First-principles data

Mg5Se2Te3 (I-4m2) (+0.8% uniaxial strain along [001]) was studied in DFT (r2SCAN), where its mean transverse strain equals -0.316 %.
Within vdW-DF3-opt1, orthorhombic ordered Mg<sub>0.75</sub>Hg<sub>0.25</sub>S (Cmmm) (+1.8% [100]/[010] shear strain) is found to have an energy relative to the unstrained cell of 0.787 meV/atom and a shear stress of 0.759 GPa.
Within DFT (LDA), rhombohedral RbCrS<sub>2</sub> (R3m) (under biaxial strain of -1% in the (10-10) plane) is found to have a largest spin moment on one atom of 2.829 μB, an energy relative to the unstrained cell of 1.779 meV/atom and a mean in-plane stress, positive in tension of -1.436 GPa.
orthorhombic Ta<sub>3</sub>TeS (Cmcm) was studied in DFT (LDA) (remark: doubtful: it includes the strain energy of another functional's geometry), where its formation energy equals -0.53 eV/atom.
tetragonal ZrAlGa<sub>2</sub> (P4/mmm) was studied in PBEsol+SOC, where its density of states within about 0.2 eV of the Fermi level equals 0.455 states/eV per atom and its mean Fermi velocity equals 7.026 10⁵ m/s.
MgHgZn3Te5 (R3m) was studied in DFT (PBEsol), where its elastic Debye temperature equals 188.4 K.
rhombohedral Ni<sub>4</sub>Au (R-3m) (under 4 GPa) was studied in hybrid DFT (HSE06) (remark: doubtful: the cell isn't fully relaxed), where its volume equals 12.6 Å³/atom.
Within DFT (r2SCAN), defect chalcopyrite CdAl2Te4 (I-4) (remark: without LO-TO splitting) is found to have a highest zone-center phonon of 325 cm-1.